{"formula": "cubic Li₂AuCl", "sg": "Fm3̄m", "xc": "PET-OMat-S (machine-learned potential)", "heat of formation [eV atom⁻¹]": -0.87}